DFT results

We ran DFT (PBEsol) on the (001) surface of PtSbAs in P21/c (12.5 Å film) and found that its work function is 4.9 eV.
When the (110) surface of Ti4MoBi in C2/m (12.9 Å film) is calculated with DFT (r2SCAN), the work function is 3.9 eV.